Calculated properties

formula & system & theory & remark & result \\
\hline
splitting of adsorbed Ru(chd)(CO)₃ into adsorbed Ru(CO)₃ plus adsorbed chd on ruthenium (101̄5) & chd: 1,3-cyclohexadiene & harmonic transition-state theory on optB88-vdW//rev-vdW-DF2 & the same calculation in rev-vdW-DF2 missed its lab check on barriers; the barrier may be far too high, as the path may not begin at the reactant's lowest pose; it probably has a faster way to split; DFT didn't follow the whole path & log10(k_f/s⁻¹) at 200 °C -0.2; log10(k_f/s⁻¹) at 300 °C 2.0; log10(k_f/s⁻¹) at 400 °C 3.5 \\
the reaction SiF* + H* → HF* + Si* on Rh(100) & - & harmonic transition-state theory on RPBE//rev-vdW-DF2 & - & base-10 logarithm of the per-site forward rate constant in s⁻¹ at 200 °C and unit coverages -9.6; base-10 logarithm of the per-site forward rate constant in s⁻¹ at 300 °C and unit coverages -5.6; base-10 logarithm of the per-site forward rate constant in s⁻¹ at 400 °C and unit coverages -2.8; 300 °C reverse rate constant per site at unit coverages, log10(k/s⁻¹) 8.7 \\